First-principles data

[r2SCAN] underdense amorphous InGaZnO4 of density 5.53 g/cm³, O atom (bonded to 3 In and 1 Ga; 2.39 Å from the defect) at an O vacancy (charge +2; the missing O was bonded to 3 In and 1 Ga; nearest metals Ga at 2.1 Å, In at 2.3 Å, In at 2.6 Å, In at 2.6 Å and Ga at 3.3 Å) (remark: not checked against measurements; a learned potential made the glass; includes a lasting rearrangement of the glass; without the cell's charged background, about 0.2 eV higher per unit of positive charge; with the core hole its sign may differ): initial-state O 1s binding energy relative to the average for oxygen in the defect-free film = 0.71 eV, initial-state ΔBE(O 1s) vs. the same atom without the defect = 0.51 eV